## gaseous Hf(NiPr2)(OMe)3, name: (diisopropylamido)trimethoxohafnium
PBE0-D3(BJ)//ωB97X-D3(BJ) results
remark: not checked against measurements; the ion is at best metastable
EA_ad: -0.61 eV
E(neutral) − E(anion) at the anion's equilibrium geometry: 0.48 eV

## gaseous GaMe2(OAc), name: (acetato)dimethylgallium
CCSD(T)//ωB97X-D3(BJ) results
remark: not checked against measurements; the ion is at best metastable
adiabatic electron affinity (rearranged anion): -0.16 eV
vertical electron detachment energy of the rearranged anion: 1.75 eV

## gaseous VO, name: vanadium monoxide
ωB97M-V//ωB97X-D3(BJ) results
EA_ad: 1.14 eV

## gaseous Ru(iPr-amd)(CO)2, name: dicarbonyl(N,N'-diisopropylacetamidinato)ruthenium
ωB97M-V//ωB97X-D3(BJ) results
remark: not checked against measurements
EA_ad: 1.60 eV